Calculated properties

We ran HSE06 on V_O + 1H defect complex in low-density a-InGaZnO4, ρ = 5.24 g cm⁻³ (remark: a learned potential made the glass; not checked against measurements) and found that its standard deviation among sites of the lowest single-hop barrier for hydrogen hopping from a metal to a hydroxyl, charge state +1 is 0.28 eV and its std. dev. of the lowest single-hop energy barrier over sites, H migration among metal sites, charge state +1 is 0.72 eV.